First-principles data

At the PET-OMat-S (machine-learned potential) level, Au₂VNb (space group P4/mmm, #123) (remark: without LO-TO splitting) shows a top zone-centre optical mode of 188 1/cm.
According to HSE06 hybrid DFT, Ge₃Si (space group R3̄m, #166) has a theoretical E_g of 0.94 eV.
According to HSE06 hybrid DFT, Y₂CN₂O₂ (space group P3̄m1, #164) (+6.75% shear strain between [11-20] and [1-100]) has a theoretical E_g of 5.15 eV.
According to AM05, Ta₃B₂ (space group P4/mbm, #127) has a volume of 12.4 Å³ per atom.